Computed values

According to DFT-PBEsol, the (010) surface of Ta2NbN3 (Imm2) (4.5 Å film) has a mean distance to the closest neighbouring atom of 2.000 Å, a separation of the film's two opposite outermost atomic planes of 3.394 Å and a minimum nearest-neighbour distance of 1.982 Å.
According to DFT-PBE, the (0001) surface of Cu3Sn (P63/mmc) (4.3 Å film) has a mean distance to the closest neighbouring atom of 2.626 Å, a separation of the film's two opposite outermost atomic planes of 2.515 Å and a minimum nearest-neighbour distance of 2.564 Å.
At the DFT-PBEsol level, the (10-10) surface of TaMn2 (P63/mmc) (12.3 Å film) (remark: doubtful) shows a mean distance to the closest neighbouring atom of 2.408 Å, a separation of the film's two opposite outermost atomic planes of 10.72 Å and a minimum nearest-neighbour distance of 2.147 Å.
At the DFT-PBEsol level, the (100) surface of C49 TiSi2 (Cmcm) (7.0 Å film) shows a mean distance to the closest neighbouring atom of 2.465 Å, a separation of the film's two opposite outermost atomic planes of 5.379 Å and a minimum nearest-neighbour distance of 2.417 Å.
At the DFT (r2SCAN) level, the (11-20) surface of Si4C (R3m) (5.2 Å film) shows a mean distance to the closest neighbouring atom of 2.077 Å, a separation of the film's two opposite outermost atomic planes of 4.602 Å and a minimum nearest-neighbour distance of 1.630 Å.
At the DFT-PBE level, the (001) surface of pyrite-type SnO2 (Pa-3) (7.8 Å film) shows a mean distance to the closest neighbouring atom of 2.038 Å, a separation of the film's two opposite outermost atomic planes of 6.939 Å and a minimum nearest-neighbour distance of 1.992 Å.
According to PBE+D3(BJ), a free-standing 2D crystal of TiBr3 (P-1) (1 layer) has a mean distance to the closest neighbouring atom of 2.546 Å, a height difference Δz between the highest and lowest atoms of 3.130 Å, an a-axis length of 6.265 Å and a lattice parameter b of 10.98 Å.
At the DFT-PBEsol level, the (100) surface of tetragonal ZrAl3 (6.0 Å film) shows a mean distance to the closest neighbouring atom of 2.820 Å, a separation of the film's two opposite outermost atomic planes of 4.183 Å and a minimum nearest-neighbour distance of 2.789 Å.